At the HSE06 level, BeMg3TeS3 in Amm2 shows a strong optical absorption onset E_onset at 10 μm⁻¹ of 4.709 eV, a reflectance at 589 nm of 13.86 %, an index of refraction n for 589 nm light of 2.186, an absorption index k at 589 nm of 0.000, an index of refraction n for 193 nm light of 2.894 and an absorption index k at 193 nm of 1.284.
At the HSE06 level, CdCs2AsH in P2_1/m, #11 shows a strong optical absorption onset E_onset at 10 μm⁻¹ of 2.352 eV, a reflectance at 589 nm of 23.81 %, an index of refraction n for 589 nm light of 2.906, an absorption index k at 589 nm of 0.016, an index of refraction n for 193 nm light of 1.691 and an absorption index k at 193 nm of 1.177.